Pd₃Rh₂ in R3̄m (external pressure of 8 GPa) was studied in SG4, where its density of states N(E) averaged over approximately EF ± 0.2 eV equals 1.645 states/eV per atom. Within PBEsol, SrIrGaO6 in P312 (remark: doubtful: the average over energy may be far from the value at the Fermi level itself, and can even change the other way) is found to have a density of states N(E) averaged over approximately EF ± 0.2 eV of 0.693 states/eV per atom. Co7Sn in Fm-3m was studied in TM, where its density of states N(E) averaged over approximately EF ± 0.2 eV equals 0.885 states/eV per atom, its spin polarisation of the electronic states near the Fermi level equals -61.65 % and its highest spin magnetic moment among all atomic sites equals 1.791 μ_B. PSeU in P4/nmm was studied in HSE06, where its density of states N(E) averaged over approximately EF ± 0.2 eV equals 0.270 states/eV per atom, its spin polarisation of the electronic states near the Fermi level equals 31.54 % and its highest spin magnetic moment among all atomic sites equals 1.998 μ_B. As measured, PSeU (P4/nmm) has an ordered moment of 1.4 μB (ZrSiS type, for U). BaIn4Sb2 in C2/m was studied in AM05, where its density of states N(E) averaged over approximately EF ± 0.2 eV equals 0.307 states/eV per atom. La₂P₃Pd₂Pt₂ in I4̄m2 was studied in r2SCAN+SOC, where its density of states N(E) averaged over approximately EF ± 0.2 eV equals 0.230 states/eV per atom. Within PBEsol, IrS₃Y₄ in Cmmm is found to have a density of states N(E) averaged over approximately EF ± 0.2 eV of 0.595 states/eV per atom. In₂MgN in P6₃/mmc was studied in PBEsol (remark: doubtful), where its density of states N(E) averaged over approximately EF ± 0.2 eV equals 0.230 states/eV per atom. Within LDA, GaNiPtRh in F4̄3m ((110)-plane biaxial strain: +0.75%) is found to have a density of states N(E) averaged over approximately EF ± 0.2 eV of 1.212 states/eV per atom, an average vF of 1.889 10⁵ m/s, a spin polarisation of the electronic states near the Fermi level of -48.86 %, a highest spin magnetic moment among all atomic sites of 0.482 μ_B, a magnetocrystalline anisotropy K per atom (K > 0 for an easy axis) of 0.007 meV atom⁻¹ and a MAE per unit volume (positive for easy-axis anisotropy) of 0.091 MJ/m³. LiZr3O6 in Cm was studied in N12, where its density of states N(E) averaged over approximately EF ± 0.2 eV equals 0.396 states/eV per atom. AlCoPtRu in F4̄3m was studied in SOGGA, where its density of states N(E) averaged over approximately EF ± 0.2 eV equals 0.971 states/eV per atom, its average vF equals 1.778 10⁵ m/s, its spin polarisation of the electronic states near the Fermi level equals 16.05 % and its highest spin magnetic moment among all atomic sites equals 1.180 μ_B. AlAuSr₂ in R3m was studied in LDA, where its density of states N(E) averaged over approximately EF ± 0.2 eV equals 0.852 states/eV per atom and its average vF equals 3.405 10⁵ m/s. Within SCAN+rVV10, Ag₂Al₃ in I4/mmm (with the lattice vectors of Ru₂Al₃) is found to have a density of states N(E) averaged over approximately EF ± 0.2 eV of 0.365 states/eV per atom. Within r2SCAN+SOC, InPd₆Te in P4/mmm (uniaxial [110] strain of +2%, laterally clamped) is found to have a density of states N(E) averaged over approximately EF ± 0.2 eV of 0.464 states/eV per atom, an E(ε) − E(0) of 4.122 meV atom⁻¹ and an applied uniaxial stress (σ > 0 for tension) of 3.884 GPa. Al₃Rh₂ in I4/mmm was studied in OFR2, where its density of states N(E) averaged over approximately EF ± 0.2 eV equals 0.563 states/eV per atom. SiTe in Imma (with the lattice vectors of SiSe) was studied in r2SCAN+D3(BJ), where its density of states N(E) averaged over approximately EF ± 0.2 eV equals 0.184 states/eV per atom and its average vF equals 4.311 10⁵ m/s. Al₂CuPt₃ in P3m1 was studied in PBEsol, where its density of states N(E) averaged over approximately EF ± 0.2 eV equals 0.439 states/eV per atom, its G_Hill equals 59.37 GPa, its polycrystalline Young's modulus (Hill) equals 161.3 GPa, its elastic stiffness coefficient c11 equals 256.6 GPa, its elastic stiffness coefficient c12 equals 154.8 GPa and its elastic stiffness coefficient c13 equals 137.1 GPa. Within PBEsol, Fe₂GePY in I4mm (+1.2% strain applied along the [110] axis) is found to have a density of states N(E) averaged over approximately EF ± 0.2 eV of 0.565 states/eV per atom, an E(ε) − E(0) of 1.615 meV atom⁻¹ and an applied uniaxial stress (σ > 0 for tension) of 3.157 GPa. Ag₇Cu₃ in C2/m (external pressure of 12 GPa) was studied in HSE06, where its density of states N(E) averaged over approximately EF ± 0.2 eV equals 0.216 states/eV per atom. AlLa₄Zn₂ in R3̄m was studied in r2SCAN+SOC, where its density of states N(E) averaged over approximately EF ± 0.2 eV equals 0.974 states/eV per atom. Within mBEEF, hexagonal Si₂Y (uniaxial [0001] strain of +2%, laterally clamped) is found to have a density of states N(E) averaged over approximately EF ± 0.2 eV of 0.533 states/eV per atom, an average vF of 7.207 10⁵ m/s, an E(ε) − E(0) of 2.865 meV atom⁻¹ and an applied uniaxial stress (σ > 0 for tension) of 2.643 GPa. CoHf₄Zr in P4/mmm (with the lattice vectors of ZrTi₄Co) was studied in PBEsol, where its density of states N(E) averaged over approximately EF ± 0.2 eV equals 0.853 states/eV per atom. Ag₄Au₄Pb in I4/mmm was studied in r2SCAN+SOC, where its density of states N(E) averaged over approximately EF ± 0.2 eV equals 0.284 states/eV per atom. Within HSE06, Sn3Te4 in R-3m (+1.5% biaxial strain in the (0001) plane) is found to have a density of states N(E) averaged over approximately EF ± 0.2 eV of 0.189 states/eV per atom.